Computed values

DFT (r2SCAN) run on Th3Ni3Sb4 (P-4m2, #115) finished: crystallographic density D_x = 9.71 g/cm3, energy above the convex hull of competing phases = 309 meV atom⁻¹, cohesive energy of the solid = 4.86 eV atom⁻¹, density of states at the Fermi level = 0.48 per eV per atom
hybrid DFT (HSE06) run on Cs2AgCl3 (Pnma, #62) finished: calculated band-gap energy = 4.56 eV
the study of a defect (r²SCAN, against HSE06's band edges) run on Li4Zn3S5 (R3m), P on S's site finished: acceptor-related emission peak energy = 1.63 eV, defect formation energy E_f (E_F at midgap, most favorable chemical potentials) = 0.54 eV
r²SCAN+rVV10 run on NaSc3O5 (C2/m, #12) finished: formation enthalpy = -3.46 eV atom⁻¹